DFT results

At the r2SCANh level, beta-lithium stannate shows a formation energy per atom of -2.1 eV per atom.
According to r²SCAN, LaTi₂O₅ (Pmmn, No. 59) has a formation energy per atom of -3.4 eV per atom.
At the r²SCAN level, Rh₄ZnSi₂ (C2/m, No. 12) shows a formation energy per atom of -0.6 eV per atom.
At the HSE06+D3 level, kesterite-type copper zinc silicon sulfide shows a formation energy per atom of -0.7 eV per atom.
According to r2SCAN+U, Li₃Cr₂VO₆ (C2/m, No. 12) has a formation energy per atom of -2.4 eV per atom.
According to r2SCAN+rVV10, SnSb₄Se₅S₂ (P3̄m1, No. 164) has a formation energy per atom of -0.3 eV per atom.
According to r²SCAN, Sr4V3O10 (I4/mmm) has a formation energy per atom of -3.0 eV per atom.
At the r2SCAN+D4 level, CuHg₂BS₄ (I4̄2m, No. 121) shows a formation energy per atom of -0.3 eV per atom.
According to GGA-PBEsol, SnP₃ (tin triphosphide) (R3̄m, No. 166) has a formation energy per atom of -0.1 eV per atom.
According to r2SCANh, Li2SnSiS4 (I-42m) has a formation energy per atom of -1.0 eV per atom.
According to GGA-PBEsol, Ni2Zn2Ge (P-3m1) has a formation energy per atom of -0.3 eV per atom.
According to r2SCAN+U, chalcopyrite BeGeN₂ has a formation energy per atom of -0.8 eV per atom.
According to r²SCAN, ScPd₂Al₃ (P6/mmm, No. 191) has a formation energy per atom of -0.8 eV per atom.
According to r2SCAN+rVV10, AgTaWO6 (R3) has a formation energy per atom of -2.3 eV per atom.
At the r²SCAN level, RbNaMg₃O₄ (Cm, No. 8) shows a formation energy per atom of -2.3 eV per atom.
At the r2SCAN+rVV10 level, ordered Mg₀.₄Cd₀.₂Zn₀.₄Te (I4̄m2, No. 119) shows a formation energy per atom of -0.7 eV per atom.
At the r2SCANh level, Bi2S6O21 (P-1) shows a formation energy per atom of -1.4 eV per atom.
According to r2SCAN+U, Ni₂Mn₃O₈ (C2/m, No. 12) has a formation energy per atom of -1.7 eV per atom.
According to r²SCAN, Ni2Ga2Si (P-3m1) has a formation energy per atom of -0.4 eV per atom.
According to r²SCAN, Ba₅Si₈O₂₁ (Cc, No. 9) (spin-unpolarized) has a formation energy per atom of -3.2 eV per atom.
According to r2SCAN+rVV10, HfTeO₅ (C2/c, No. 15) has a formation energy per atom of -2.2 eV per atom.
According to HSE06, Zn2Ge2AsP3 (C2) has a formation energy per atom of -0.3 eV per atom.
At the r²SCAN level, Mn₂CrO₆ (P3̄1m, No. 162) shows a formation energy per atom of -2.0 eV per atom.
At the rev-vdW-DF2 level, Pr₅Bi₄Te (I4/m, No. 87) shows a formation energy per atom of -1.1 eV per atom.
According to HSE06, Rb₃TaO₄ (Pnma, No. 62) has a formation energy per atom of -2.3 eV per atom.
At the r²SCAN level, SrIr₂Si₂ (I4/mmm, No. 139) shows a formation energy per atom of -1.0 eV per atom.
At the r2SCAN+rVV10 level, MnZnGa (P6₃/mmc, No. 194) shows a formation energy per atom of -0.1 eV per atom.
At the HSE06 level, Cu₂SBr (I4̄2d, No. 122) shows a formation energy per atom of -0.3 eV per atom.
According to r²SCAN, RbIr4Sb12 (Im-3) has a formation energy per atom of -0.4 eV per atom.
At the r2SCAN+rVV10 level, LiSrB₃S₆ (Cc, No. 9) shows a formation energy per atom of -1.0 eV per atom.
At the r²SCAN level, Cr₃BO₆ (Pnma, No. 62) shows a formation energy per atom of -2.5 eV per atom.
According to HSE06, CuAl₂Se₃I (Cm, No. 8) has a formation energy per atom of -0.8 eV per atom.